Computed values

According to GGA-PBEsol, the band of the Si-O stretch of O bonded to Hf and Si (mixed with the motion of the slab's own bonds; the lower in wavenumber of 2 such; one mode per cell) at the reacting site before the step O-H* + (O)2Hf(C5H5)(NMe2)* → (O)3Hf(C5H5)* + HNMe2 (earlier: HfCp(NMe2)3 binds at O-H and loses NMe2 as HNMe2, then the grafted group loses NMe2 as HNMe2 to another O-H) on amorphous SiO2 with 4.1 OH per nm² (1.5 nm² cell) (remark: one small patch, and a learned potential made the glass) has an average interatomic distance in the bonds that stretch of 1.623 Å.

At the GGA-PBEsol level, the band of the C-O stretch of CO bonded to three Rh (one mode per cell) at the reacting site after the step Ni(CO)4 → Ni(CO)3* + CO* on adsorbate-free Rh(111) (1.0 nm² cell) (remark: the product may have lower forms) shows an average interatomic distance in the bonds that stretch of 1.193 Å.

At the rev-vdW-DF2 level, the band of the Si-C stretch of CH3 bonded to Si (one mode per cell) at the reacting site after the step SiHMe3 → SiMe3* + H* on adsorbate-free Ru(0001) (1.0 nm² cell) (remark: the product may have lower forms) shows an average interatomic distance in the bonds that stretch of 1.898 Å.

At the r²SCAN+rVV10 level, the band of the symmetric N-C stretch of CH3 bonded to N (one mode per cell) at the reacting site before the step NMe2* + H* → HNMe2 (earlier: HNMe2 dissociates at a bond to H) on adsorbate-free Ir(111) (1.0 nm² cell) shows an average interatomic distance in the bonds that stretch of 1.470 Å and a bond-parallel Cartesian force constant k_∥ between the two bonded atoms of 17.5 eV/Å².

At the rev-vdW-DF2 level, the band of the symmetric C-H stretch of CH3 bonded to N (2 modes per cell) at the reacting site after the step N-Hf(NH2)(NMe2)2* + NH3 → N-Hf(NH2)2(NMe2)* + HNMe2 (earlier: Hf(NMe2)4 binds at N-H and loses NMe2 as HNMe2, then NH3 replaces the grafted group's NMe2 with NH2, releasing HNMe2) on (0001)-oriented β-Si3N4 with 6.0 NH2 and 6.0 NH surface species per nm² (1.5 nm² cell) (remark: the product may have lower forms) shows an average interatomic distance in the bonds that stretch of 1.113 Å.

At the r²SCAN+rVV10 level, the band of the C-B stretch of BH2 bonded to C and Si (mixed with the Si-C stretch of C bonded to B and three Si; one mode per cell) at the reacting site after the step BH3(g) → BH2* + H* (at the two atoms of one dimer (bare Si and bare C)) on adsorbate-free Si(001)-(2x1) (2.4 nm² cell) (remark: the product may have lower forms) shows an average interatomic distance in the bonds that stretch of 1.557 Å, a bond-parallel Cartesian force constant k_∥ between the two bonded atoms of 18.1 eV/Å² and a portion of the band attributable to the stated motion of 62 %.

According to rev-vdW-DF2, the band of the W-O stretch of O bonded to Ga and W (mixed with the Ga-O stretch of O bonded to Ga and W; one mode per cell) at the reacting site before the step O-WF5* + H2O → O-WF4(OH)* + HF (earlier: WF6 binds at O-H and loses F as HF) on OH-terminated amorphous InGaZnO4 (6.9 OH nm⁻²) (1.2 nm² cell) (remark: one small patch, and a learned potential made the glass) has an average interatomic distance in the bonds that stretch of 1.808 Å.

According to r²SCAN+rVV10, the band of the symmetric Ge-B stretch of BH2 bonded to two Ge (one mode per cell) at the reacting site after the step B2H6(g) → BH3* + BH3(g) (at the two atoms of one dimer (bare Ge and bare Ge)) on otherwise H-passivated Ge(001)-(2×1) surface (2.6 nm² cell) (remark: the product may have lower forms) has an average interatomic distance in the bonds that stretch of 2.166 Å and a bond-parallel Cartesian force constant k_∥ between the two bonded atoms of 5.7 eV/Å².